compound & symmetry & case & functional & remark & substitution energy [eV] \\
\hline
InAl₂Sb₃ & P1 & Mg substitutional on Al (MgAl) (site 2 of 4), sublattice concentration 1/8 & MACE-MPA-0 (machine-learned potential) & - & -0.2 \\
GeSi3C3Sn & P3m1 & Sb substituting for Ge, 1 in 4 & PET-OMat-S (machine-learned potential) & - & 1.1 \\
HfSn₃O₈ & C222 & Sb substitutional on Sn (SbSn) (site 2 of 2), sublattice concentration 1/12 & DFT-PBEsol & doubtful: two programs disagree under PBEsol & 1.6 \\
ZrSn3S8 & R-3m & Se substituting for S (next to 3 Sn), 1 in 16 & BLYP & doubtful: it includes the strain energy of another functional's geometry & 0.1 \\